* Hf2Zr3N4 (space group P-3m1), (10-10) surface, 11.1 Å film: DFT-r2SCAN surface energy 2.52 J/m²
* Nb3In (space group Pm-3n), Ga_In, 1 out of 8: r2SCAN+D3(BJ) N(E) within ~0.4 eV of EF 1.208 states/eV per atom
* Ta2CoAl3 (space group R-3m): PBEsol+DMFT largest paramagnetic-state d-shell local moment at long times 0.255 μB, largest unscreened (instantaneous) d-shell local moment 1.403 μB, ratio of the quasiparticle effective mass to the band mass 1.194
* NbMnPt14 (space group P4/mmm), neutral Pt vacancy (site 2 of 5), 32-atom cell, from the pure elements: PET-OMat-S (machine-learned potential) E_form 0.71 eV
* Ba3As (space group R-3m), (11-20) surface, 9.2 Å film: DFT-PBEsol surface energy 0.43 J/m²
* Ga9NAs8 (space group P31m), neutral V_Ga (site 4 of 4), 36-site supercell, all Δμ = 0 relative to the elemental phases: DFT (LDA) (remark: doubtful: it includes the strain energy of another functional's geometry) E_form 2.90 eV
* RhPtNiAl3 (space group P4mm), neutral Al_Pt, 24-site supercell, all Δμ = 0 relative to the elemental phases: WC (remark: doubtful: it includes the strain energy of another functional's geometry) E_form 2.05 eV
* Au3Cu2 (space group Immm), (001) surface, 15.0 Å film: DFT-PBEsol N(E) within ~0.2 eV of EF 0.296 states/eV per atom
* SrCd2 (space group Imma), (110) face, 8.5 Å thick layer: DFT (LDA) N(E) within ~0.2 eV of EF 0.752 states/eV per atom
* In5GaN6 (space group P2), Al substituting for In (site 2 of 3), 1 in 10: DFT-HSE06 (remark: doubtful: it includes the strain energy of another functional's geometry) substitution energy E_sub -2.59 eV
* Hg3ZnTe4 (space group I-42m), Cu substituting for Hg (site 1 of 2), 1 in 12: DFT-HSE06 computed largest gap near EF 0.516 eV, computed energy gap between occupied and unoccupied states 0.000 eV
* Pd5Au7 (space group C2/m): PET-OMat-S (machine-learned potential) isotropic shear modulus μ (Hill approximation) 32.80 GPa, Hill Young's modulus EH 91.70 GPa, VRH Poisson's ratio 0.398, polycrystalline P-wave velocity 3.506 km/s, polycrystalline transverse sound velocity 1.444 km/s, θD from the mean sound velocity 189.9 K
* H-phase Ti2AlN, Pb_Ti, x_Pb = 6.25%: TASK N(E) within ~0.4 eV of EF 0.394 states/eV per atom
* NdCuAl3 (space group I4mm), (100) face, 4.2 Å thick layer: DFT-PBEsol E_vac − EF 4.01 eV
* NbVMnSe4 (space group P1), As_Se (next to 1 Mn, 1 Nb and 2 V), 1 out of 16: PET-OMat-S (machine-learned potential) substitution energy E_sub 1.00 eV
* TaGa2Al (space group I4/mmm), (100) face, 15.2 Å thick layer: DFT-r2SCAN surface energy 1.73 J/m²